r2SCAN on HSE06 geometries gives antisite Ga on the N sublattice in gallium nitride (GaN) (charge 0, spin 1, about C3v symmetry, nucleus: Ga with 4 N at 1.95 to 1.96 Å, 3.73 Å from the atom with the most spin, mean of 3 alike) (remark: the isotropic part lacks core polarization; in a test radical the isotropic part was over 25% off the all-electron value) a ⁶⁹Ga isotropic hyperfine coupling of -10.4 MHz and an axial hyperfine coupling constant b of ⁶⁹Ga (with A∥ = a + 2b) of 0.24 MHz.